Computed values

## V₆IrSi(210) slab [Pm3̄, cubic]
r2SCAN results
work function φ: 4.19 eV

## Ag₁₆InAl₁₅Se₈S₂₄ [P1, triclinic]
r2SCANh results
net magnetic moment μ: 0.00 μB per atom